Calculated properties

Calculations on Mg$_{8}$ZnV$_{6}$O$_{24}$ in I-4 (temperature: 300) with HSE06 hybrid DFT yield a component of the lattice thermal conductivity tensor along c at 300 K (DFT-HSE06, BTE) of 1.89 W/m-K.
Calculations on CaLaInO2 in I4mm with r2SCAN meta-GGA yield a total magnetic moment per atom of 0.00 μB/atom.
Calculations on HfTi5GaSbH2 in P4/mmm with r2SCAN meta-GGA yield a D$_{calc}$ of 7.13 g cm⁻³, a cohesive energy E$_{c}$ of 4.42 eV atom⁻¹ and a total density of states (TDOS) at E$_{F}$ of 0.924 per eV per atom.
Calculations on Bi$_{2}$MgO$_{6}$ in Pbcn (temperature: 300, grain: 50) with r2SCAN meta-GGA yield a κ$_{ph}$ ∥ c (300 K, BTE, r2SCAN) of 11.77 W/m-K and a r2SCAN lattice thermal conductivity for 50 nm grains normalized to the bulk value at 300 K of 42 %.
With r²SCAN+rVV10, we obtain for CoBiSb$_{2}$ in Immm a rigidity modulus of 59 GPa and a tensile modulus of 145 GPa.
With isotropic Eliashberg theory in r²SCAN, we obtain for YTh$_{3}$C$_{2}$As$_{2}$ in R-3m a T$_{c}$ (iso. Eliashberg, r2SCAN) of 0.6 K.
Calculations on LuHf$_{2}$Be$_{2}$Ge$_{2}$ in Immm with r2SCAN meta-GGA yield a rigidity modulus of 94 GPa and a tensile modulus of 226 GPa.
With r2SCAN meta-GGA, we obtain for the (100) surface of CaPt2Si2 in I4/mmm a vacuum work function of 4.15 eV.
With B3LYP, we obtain for CaGe$_{3}$Se$_{4}$ in Cc a theoretical minimum direct energy gap of 2.26 eV, a theoretical SOC-corrected band gap of 2.24 eV, a D$_{calc}$ of 4.24 g cm⁻³ and an energy above the convex hull of competing phases of 24 meV atom⁻¹.
With Boltzmann equation in r²SCAN, we obtain for Li$_{6}$LaSb$_{3}$ in R-3m (temperature: 300) an orientation-averaged phonon thermal conductivity at 300 K from r²SCAN Boltzmann transport calculations of 1.95 W/m-K, a smallest principal value of the lattice thermal conductivity tensor at 300 K from the Boltzmann transport equation with r²SCAN of 1.56 W/m-K, a r2SCAN Boltzmann-transport lattice thermal conductivity anisotropy (highest/lowest direction) at 300 K of 1.38, a mean relative phonon linewidth at 300 K (BTE, r2SCAN) of 4.30 % and a coherence fraction κ$_{C}$/(κ$_{P}$ + κ$_{C}$) at 300 K from r2SCAN BTE calculations of 12.00 %.
Calculations on Rh2PdIn3Ge4 in I4/mmm with r2SCAN meta-GGA yield a ΔE$_{f}$ of -0.36 eV atom⁻¹.
With r²SCAN+rVV10, we obtain for KAuS in I4/mmm a total magnetic moment per atom of 0.00 μB/atom.